Calculated properties

At the rev-vdW-DF2 level, dissociation of adsorbed BHOC(CH3)(CHC(CH3)(O)) into adsorbed BOC(CH3)(CHC(CH3)(O)) and an adsorbed H atom on the (10-15) surface of Ru (remark: not checked against measurements) shows a ΔEr (each adsorbed species calculated separately) of -0.43 eV. According to optB88-vdW//rev-vdW-DF2, the reaction MoOI3* → MoI3* + O* on Si-terminated hexagonal MoSi2(10-11) (remark: this method puts whole depositions too far uphill; the surface itself rearranges) has a ΔEr (each adsorbed species calculated separately) of -0.11 eV.